First-principles data

Task: estimate the PBEsol result for a neutral vacancy on the Ag sublattice (V_{Ag}) in hexagonal AgYO2 [#194] (32-atom simulation cell, with respect to the elemental phases).
Answer: E_form 1.80 eV

Task: estimate the PBEsol result for the rhombohedral distrontium nitride(11-20) surface [#166] (film 3.8 angstroms in thickness).
Answer: mean nearest-neighbour (NN) spacing 2.337 Å, geometric slab thickness excluding atomic radii 2.099 Å and minimum distance between any two atoms 2.337 Å